Computed values

Within PBE, a neutral Li vacancy (V_{Li}) in rhombohedral NaLiNb₂O₆ (R3) (vs. pure elements, 40 atoms/cell) (remark: doubtful: it includes the strain energy of another functional's geometry) is found to have an energy of formation of 5.04 eV.
Within PBE, a neutral Se vacancy (V_{Se}) (site 2 of 4) in tetragonal Pb₆SnSe₇ (I4/mmm) (vs. pure elements, 28 atoms/cell) is found to have an energy of formation of 1.92 eV.
Within PBE, neutral antisite Mo on the Se sublattice (Mo_{Se}) (site 2 of 4) in trigonal TaMo₃S₄Se₄ (P3m1) (vs. pure elements, 36 atoms/cell) (remark: doubtful: it includes the strain energy of another functional's geometry) is found to have an energy of formation of 4.18 eV.
Within PBE, a neutral S vacancy (V_{S}) in a sheet of TaS₂ (S-rich limit, 36-atom supercell) (remark: doubtful: it includes the strain energy of another functional's geometry) is found to have an energy of formation of 2.32 eV.
A neutral Ru vacancy (V_{Ru}) in B20 RuSi (Si-rich limit, 32-atom supercell) was studied in optB86b-vdW (remark: doubtful: it includes the strain energy of another functional's geometry), where its energy of formation equals 0.16 eV.
Within PBEsol, a neutral vanadium vacancy (Vac_{V}) in a sheet of VOCl (vs. pure elements, 24 atoms/cell) is found to have an energy of formation of 1.66 eV.
Within PBE+D3(BJ), neutral antisite P on the Ga sublattice (P_{Ga}) in zinc-blende GaP (P-rich limit, 32-atom supercell) (remark: doubtful: it includes the strain energy of another functional's geometry) is found to have an energy of formation of 2.01 eV.
Within MACE-MPA-0+D3(BJ) (machine-learned potential), a neutral C vacancy in Al2CTe (R3m) (28-atom cell, from the pure elements) is found to have an energy of formation of 0.62 eV.